{"compound": "cubic WAmBaKO6", "space_group": "F-43m, no. 216", "method": "DFT (r2SCAN)", "net moment [μB per atom]": 0.6}
{"compound": "MnHf4(PO4)6", "space_group": "R-3", "method": "r²SCAN+U", "net moment [μB per atom]": 0.1}
{"compound": "monoclinic WNb3Se8", "space_group": "Cm, no. 8", "method": "r²SCAN+rVV10", "net moment [μB per atom]": 0.1}
{"compound": "monoclinic Ag2SiF8", "space_group": "C2/m, no. 12", "method": "DFT (r2SCAN)", "net moment [μB per atom]": 0.0}
{"compound": "tetragonal Al2CoNb", "space_group": "P4/mmm, no. 123", "method": "DFT (r2SCAN)", "net moment [μB per atom]": 0.0}
{"compound": "triclinic FeCs2Br4", "space_group": "P-1, no. 2", "method": "r²SCAN+U+rVV10", "net moment [μB per atom]": 0.0}
{"compound": "orthorhombic Sn2FeF11", "space_group": "Ibam, no. 72", "method": "r²SCAN+U", "net moment [μB per atom]": 0.0}
{"compound": "tetragonal InMnRh2", "space_group": "P4/mmm, no. 123", "method": "DFT (r2SCAN)", "net moment [μB per atom]": 1.2}
{"compound": "monoclinic Rb3FeP2O8", "space_group": "C2/m, no. 12", "method": "r²SCAN+U", "net moment [μB per atom]": 0.0}
{"compound": "PbU2S5", "space_group": "P21/c", "method": "DFT (r2SCAN)", "net moment [μB per atom]": 0.5}
{"compound": "trigonal Pu3TeCl7", "space_group": "P3m1, no. 156", "method": "r²SCAN+rVV10", "net moment [μB per atom]": 1.4}
{"compound": "cubic InCuLa2", "space_group": "Fm-3m, no. 225", "method": "DFT (r2SCAN)", "net moment [μB per atom]": 0.1}
{"compound": "Cs3SrCu2Br9", "space_group": "P-3m1", "method": "r²SCAN+rVV10", "net moment [μB per atom]": 0.0}
{"compound": "monoclinic NiCl2·4H2O", "space_group": "P21/c, no. 14", "method": "r²SCAN+U+rVV10", "net moment [μB per atom]": 0.0}
{"compound": "rhombohedral Ru2CoCsO8", "space_group": "R-3, no. 148", "method": "r²SCAN+U", "net moment [μB per atom]": 0.0}
{"compound": "tetragonal MnCs3Cl6", "space_group": "I4/mmm, no. 139", "method": "r²SCAN+U+rVV10", "net moment [μB per atom]": 0.0}
{"compound": "Bi2MnTe4", "space_group": "C2/m", "method": "r²SCAN+rVV10", "net moment [μB per atom]": 0.0}
{"compound": "triclinic Fe22Ca2O33", "space_group": "P1, no. 1", "method": "r²SCAN+U", "net moment [μB per atom]": 0.5}
{"compound": "rhombohedral Mn9NbHf2", "space_group": "R-3m, no. 166", "method": "DFT (r2SCAN)", "net moment [μB per atom]": 0.0}
{"compound": "La3FeSiS7", "space_group": "P63", "method": "DFT (r2SCAN)", "net moment [μB per atom]": 0.0}
{"compound": "Ba2Cu2RhO6", "space_group": "R-3m", "method": "DFT (r2SCAN)", "net moment [μB per atom]": 0.3}
{"compound": "rhombohedral PuAgF6", "space_group": "R-3, no. 148", "method": "DFT (r2SCAN)", "net moment [μB per atom]": 0.4}
{"compound": "Sr2Cu(PO4)2", "space_group": "C2/m", "method": "r²SCAN+U", "net moment [μB per atom]": 0.0}
{"compound": "monoclinic MgEuSi2O6", "space_group": "C2/c, no. 15", "method": "DFT (r2SCAN)", "net moment [μB per atom]": 0.7}
{"compound": "EuMg2Si2", "space_group": "I4/mmm", "method": "DFT (r2SCAN)", "net moment [μB per atom]": 1.4}
{"compound": "monoclinic PaCr2Tl3Se6", "space_group": "C2/m, no. 12", "method": "r²SCAN+rVV10", "net moment [μB per atom]": 0.7}
{"compound": "Cs3AgPd2F9", "space_group": "P-3m1", "method": "DFT (r2SCAN)", "net moment [μB per atom]": 0.0}
{"compound": "trigonal Zr2PaBa3O9", "space_group": "P-3m1, no. 164", "method": "DFT (r2SCAN)", "net moment [μB per atom]": 0.1}
{"compound": "Rb4Pu3SbTe8", "space_group": "R-3m", "method": "r²SCAN+rVV10", "net moment [μB per atom]": 0.9}
{"compound": "monoclinic BiAg3Cl7", "space_group": "Cm, no. 8", "method": "r²SCAN+rVV10", "net moment [μB per atom]": 0.0}
{"compound": "monoclinic IrFeAs6", "space_group": "C2/m, no. 12", "method": "DFT (r2SCAN)", "net moment [μB per atom]": 0.0}
{"compound": "TaV(PO4)3", "space_group": "R3c", "method": "r²SCAN+U", "net moment [μB per atom]": 0.1}